Computed values

Within DFT (r2SCAN), orthorhombic Sn3 Sr2 Zn1 (space group #25) is found to have a colour CIELAB (L*) of 74, a colour CIELAB (a*) of -5, a colour CIELAB (b*) of 0.00 and a colour CIELAB (C*) of 5.
Within DFT (r2SCAN), tetragonal Pd1 Ru1 Ta2 (space group #123) is found to have an energy of formation of -0.28 eV per atom.